Calculated properties

Ti4Ir2Pt3 in C2/m by r2SCAN meta-GGA -> occupation n_3d per Ti atom 2.8, Ti 3d-band center vs. EF (occupied states) -2.48 eV, occupation n_5d per Ir atom 8.0, Ir 5d-band center vs. EF (occupied states) -3.28 eV, occupation n_5d per Pt atom 8.9, Pt 5d-band center vs. EF (occupied states) -4.11 eV
orthorhombic Ba5Sb2AsO in Cmc2_1 by r2SCAN+rVV10 -> occupation n_4s per As atom 1.8, normalized first moment of the occupied As 4s projected density of states about the VBM -9.58 eV, occupation n_4p per As atom 4.6, normalized first moment of the occupied As 4p projected density of states about the VBM -1.48 eV, occupation n_2p per O atom 5.3, normalized first moment of the occupied O 2p projected density of states about the VBM -2.96 eV